DFT results

LaNiO3 (lanthanum nickel oxide) (space group Imma) | r²SCAN | density of states within about 0.2 eV of the Fermi level: 0.291 states/eV per atom | energy relative to the R-3c structure: 0.050 meV/atom
MgCuZn2Se4 (magnesium copper zinc selenide) (space group I-42m) | AM05 | density of states within about 0.2 eV of the Fermi level: 0.649 states/eV per atom
Ir-Ag compound IrAg7 (space group Fm-3m), P = 12 GPa | LDA (VWN) | density of states within about 0.2 eV of the Fermi level: 0.411 states/eV per atom
Ir-Pd compound Ir7Pd2 (space group P-31m) | r²SCAN | density of states within about 0.2 eV of the Fermi level: 1.121 states/eV per atom
Mn-Cu-Hg compound MnCu4Hg5 (space group P4/mmm), under biaxial strain of +2.4% in the (001) plane | GGA-PBEsol | density of states within about 0.2 eV of the Fermi level: 0.374 states/eV per atom | spin polarisation near the Fermi level: -28.23 % | largest spin moment on one atom: 3.687 μB | mean in-plane stress, positive in tension: 0.629 GPa
Sr2PdAg (space group P4/mmm) | vdW-DF2 | density of states within about 0.2 eV of the Fermi level: 0.485 states/eV per atom | mean Fermi velocity: 5.735 10⁵ m/s
PtZrSe3Te (space group Cm) | LDA | density of states within about 0.2 eV of the Fermi level: 0.249 states/eV per atom
Hf-Fe-Ni compound HfFeNi6 (space group P4/mmm), +1% axial strain in the [001] direction | AM05 | density of states within about 0.2 eV of the Fermi level: 0.559 states/eV per atom | spin polarisation near the Fermi level: -31.00 % | largest spin moment on one atom: 2.980 μB
orthorhombic WP2, +6.75% [001]/[100] shear strain | OFR2 | density of states within about 0.2 eV of the Fermi level: 0.177 states/eV per atom | energy relative to the unstrained cell: 32.98 meV/atom | shear stress: 10.47 GPa
Rh-Pt-Ag compound RhPt4Ag3 (space group P3m1) | MS-B86bl | density of states within about 0.2 eV of the Fermi level: 1.089 states/eV per atom | spin polarisation near the Fermi level: -0.29 % | largest spin moment on one atom: 0.526 μB
WRu3CoSi5 (space group P4mm), +1.2% biaxial strain in the (001) plane | GGA-PBEsol | density of states within about 0.2 eV of the Fermi level: 0.479 states/eV per atom | energy relative to the unstrained cell: 4.919 meV/atom | mean in-plane stress, positive in tension: 5.420 GPa
U-Hg compound UHg2 (space group P6/mmm), under biaxial strain of +1.2% in the (0001) plane | LDA | density of states within about 0.2 eV of the Fermi level: 1.839 states/eV per atom | mean Fermi velocity: 1.759 10⁵ m/s | spin polarisation near the Fermi level: 60.74 % | largest spin moment on one atom: 2.484 μB
ordered Hf0.5Zr0.5CoNiZn (space group P-4m2) | GGA-PBEsol | density of states within about 0.2 eV of the Fermi level: 0.766 states/eV per atom
NbZrW2C4 (niobium zirconium tungsten carbide) (space group P2/m), fixed HfZrW2C4 cell | AM05 | density of states within about 0.2 eV of the Fermi level: 0.367 states/eV per atom
Ba-Mg-La-Fe compound BaMg2LaFe (space group P4/mmm), under biaxial strain of -1% in the (001) plane | LAK | density of states within about 0.2 eV of the Fermi level: 0.789 states/eV per atom
cubic perovskite CuLaO3 | rSCAN | density of states within about 0.2 eV of the Fermi level: 0.215 states/eV per atom